Calculated properties

a mean-field microkinetic model on optB88-vdW//rev-vdW-DF2 (worse than guessing on published processes) predicts that thermal ALD of CuAl on Al/Cu-terminated η2-CuAl(001) (axes b < c < a) from [CuCl]3, then Al(CH3)2Cl, then H2 (doses: 10 Pa for 2 s then 100 Pa for 10 s then 100 Pa for 10 s, with 5 s purges) (remark: this model missed its lab check; growth may be false or begin too cold, as the functionals may put it too far downhill; growth from the precursor alone may be false; saturation is unsure, as dense layers rebuild the surface; self-limited growth, off the film's composition, with solid C favoured; not yet steady) has a net growth per cycle (GPC) of Al at 200 °C of 0.00 atoms/nm² and a net growth per cycle (GPC) of Cu at 200 °C of 6.1 atoms/nm².
a mean-field microkinetic model on RPBE//rev-vdW-DF2 (worse than guessing on published processes) gives thermal ALD of CuAl2 on Al/Cu-terminated θ-CuAl2(101) from [CuCl]3, then Al(CH3)2Cl, then H2 (doses: 10 Pa for 2 s then 100 Pa for 10 s then 100 Pa for 10 s, with 5 s purges) (remark: this model missed its lab check; growth may be false or begin too cold, as the functionals may put it too far downhill; growth from the precursor alone may be false; saturation is unsure, as dense layers rebuild the surface; self-limited growth, off the film's composition) a net growth per cycle (GPC) of Al at 100 °C of 0.00 atoms/nm², a net growth per cycle (GPC) of Cu at 100 °C of 4.6 atoms/nm², a net growth per cycle (GPC) of Al at 200 °C of 0.00 atoms/nm² and a net growth per cycle (GPC) of Cu at 200 °C of 3.9 atoms/nm².